Calculated properties

r2SCAN+rVV10 run on monoclinic VO(AsO4) (vanadyl arsenate) in P2_1/c, #14, at T = 300 K finished: median group speed of heat-carrying modes in the direction of poorest heat conduction = 2.0 km s⁻¹, median lifetime of heat-carrying phonons along the direction of lowest thermal conductivity = 14 ps
DFT (r2SCAN) run on orthorhombic GaYSr2S5 in Cmc2_1, #36, at T = 600 K finished: median vg of heat-carrying phonons along the κ_max direction = 1.7 km s⁻¹, median heat-carrier lifetime in the most thermally conductive direction = 2.8 ps
r2SCAN+rVV10 run on triclinic Gd2NBr3 in P-1, #2, at T = 600 K finished: median vg of heat-carrying phonons along the κ_max direction = 1.8 km s⁻¹, median heat-carrier lifetime in the most thermally conductive direction = 1.2 ps
r2SCAN+U+rVV10 run on rhombohedral Co3NiO8 in R-3m, #166, at T = 300 K finished: median group speed of heat-carrying modes in the direction of poorest heat conduction = 1.5 km s⁻¹, median lifetime of heat-carrying phonons along the direction of lowest thermal conductivity = 37 ps
DFT (r2SCAN) run on tetragonal Al3CuAs2Se2 in P-4m2, #115, at T = 300 K finished: median group speed of heat-carrying modes in the direction of poorest heat conduction = 2.6 km s⁻¹, median lifetime of heat-carrying phonons along the direction of lowest thermal conductivity = 89 ps
DFT (r2SCAN) run on orthorhombic PtNa2O2 in Immm, #71, at T = 600 K finished: median vg of heat-carrying phonons along the κ_max direction = 3.6 km s⁻¹, median heat-carrier lifetime in the most thermally conductive direction = 6.3 ps
DFT (r2SCAN) run on monoclinic Pt3Mg2O8 in C2/m, #12, at T = 600 K finished: median group speed of heat-carrying modes in the direction of poorest heat conduction = 2.1 km s⁻¹, median lifetime of heat-carrying phonons along the direction of lowest thermal conductivity = 28 ps
DFT (r2SCAN) run on orthorhombic ScGe2 (scandium digermanide) in Cmcm, #63, at T = 300 K finished: median group speed of heat-carrying modes in the direction of poorest heat conduction = 2.5 km s⁻¹, median lifetime of heat-carrying phonons along the direction of lowest thermal conductivity = 22 ps
r2SCAN+rVV10 run on monoclinic SnSeS in C2/m, #12, at T = 300 K finished: median vg of heat-carrying phonons along the κ_max direction = 2.3 km s⁻¹, median heat-carrier lifetime in the most thermally conductive direction = 19 ps
DFT (r2SCAN) run on ScUS3 in Cmcm, at 300 K finished: median vg of heat-carrying phonons along the κ_max direction = 1.9 km s⁻¹, median heat-carrier lifetime in the most thermally conductive direction = 11 ps
DFT (r2SCAN) run on triclinic Cr2CuSrO8 in P-1, #2, at T = 300 K finished: median group speed of heat-carrying modes in the direction of poorest heat conduction = 1.1 km s⁻¹, median lifetime of heat-carrying phonons along the direction of lowest thermal conductivity = 1.1 ps
r2SCAN+rVV10 run on YInSe3 in R3m, at 600 K finished: median vg of heat-carrying phonons along the κ_max direction = 1.4 km s⁻¹, median heat-carrier lifetime in the most thermally conductive direction = 10 ps
r2SCAN+rVV10 run on hexagonal WSe2 (tungsten(IV) selenide) in P6_3mc, #186, at T = 300 K finished: median group speed of heat-carrying modes in the direction of poorest heat conduction = 1.1 km s⁻¹, median lifetime of heat-carrying phonons along the direction of lowest thermal conductivity = 98 ps
DFT (r2SCAN) run on monoclinic MnBiS2Br in C2/m, #12, at T = 300 K finished: median vg of heat-carrying phonons along the κ_max direction = 1.3 km s⁻¹, median heat-carrier lifetime in the most thermally conductive direction = 5.3 ps
r2SCAN+U run on CuFeAsO6 in C2/c, at 300 K finished: median vg of heat-carrying phonons along the κ_max direction = 3.1 km s⁻¹, median heat-carrier lifetime in the most thermally conductive direction = 10 ps
DFT (r2SCAN) run on petedunnite (ZnCaSi2O6) in C2/c, #15, at T = 300 K finished: median group speed of heat-carrying modes in the direction of poorest heat conduction = 2.7 km s⁻¹, median lifetime of heat-carrying phonons along the direction of lowest thermal conductivity = 6.7 ps
DFT (r2SCAN) run on hexagonal SrSb2O6 (strontium metaantimonate) in P6_3/mcm, #193, at T = 600 K finished: median vg of heat-carrying phonons along the κ_max direction = 2.3 km s⁻¹, median heat-carrier lifetime in the most thermally conductive direction = 6.8 ps
r2SCAN+rVV10 run on monoclinic ZrS3 (zirconium trisulphide) in P2_1/m, #11, at T = 600 K finished: median group speed of heat-carrying modes in the direction of poorest heat conduction = 1.8 km s⁻¹, median lifetime of heat-carrying phonons along the direction of lowest thermal conductivity = 28 ps
DFT (r2SCAN) run on Y2BiO2 in I4/mmm, at 300 K finished: median vg of heat-carrying phonons along the κ_max direction = 2.0 km s⁻¹, median heat-carrier lifetime in the most thermally conductive direction = 1.9 ps
r2SCAN+rVV10 run on monoclinic silicon monoarsenide in C2/m, #12, at T = 600 K finished: median group speed of heat-carrying modes in the direction of poorest heat conduction = 0.87 km s⁻¹, median lifetime of heat-carrying phonons along the direction of lowest thermal conductivity = 37 ps
r2SCAN+U run on triclinic FeVP2O8F2 in P-1, #2, at T = 300 K finished: median group speed of heat-carrying modes in the direction of poorest heat conduction = 1.6 km s⁻¹, median lifetime of heat-carrying phonons along the direction of lowest thermal conductivity = 3.8 ps
DFT (r2SCAN) run on triclinic SrAgS2O8 in P-1, #2, at T = 300 K finished: median group speed of heat-carrying modes in the direction of poorest heat conduction = 1.3 km s⁻¹, median lifetime of heat-carrying phonons along the direction of lowest thermal conductivity = 2.7 ps
r2SCAN+U run on orthorhombic NaMnO2 (sodium manganese(III) oxide) in Pmmn, #59, at T = 300 K finished: median vg of heat-carrying phonons along the κ_max direction = 3.5 km s⁻¹, median heat-carrier lifetime in the most thermally conductive direction = 3.0 ps
r2SCAN+U run on SrNi2O4 in P21/m, at 300 K finished: median group speed of heat-carrying modes in the direction of poorest heat conduction = 2.7 km s⁻¹, median lifetime of heat-carrying phonons along the direction of lowest thermal conductivity = 8.9 ps